Calculated properties

DFT-PBEsol predicts that La_Hf in rhombohedral HfSiC2 (No. 160) (1 out of 7) has a computed gap between filled and empty levels of 0.124 eV.
DFT-PBEsol gives neutral Va_Ga (next to 3 As and 1 P) in monoclinic ordered In0.6Ga0.4P0.6As0.4 (No. 8) (30 atoms per supercell) a computed gap between filled and empty levels of 0.000 eV.